Task: estimate the r2SCAN+rVV10 result for Co/Au(111) (single adatom, 3% biaxial tensile strain).
Answer: energy change on exchange with a surface atom -0.379 eV

Q: What does r2SCAN+rVV10 give for a single W adatom on Cu(100) with 0.25 ML Ir substituted into the top layer (remark: a lower site may have been missed; the adatom is metastable, as it's lower once it enters or rearranges the surface; the adatom is partly embedded, or the surface buckles under it; probably depends on the cell's size; the added element's arrangement is assumed)?
A: The energy change on exchange with a surface atom is -1.911 eV.

Task: estimate the PBEsol result for a lone Au ad-atom on Rh(110).
Answer: energy change on exchange with a surface atom 0.544 eV

Task: estimate the RPBE result for a lone Ge ad-atom on Fe(100).
Answer: energy change on exchange with a surface atom 0.527 eV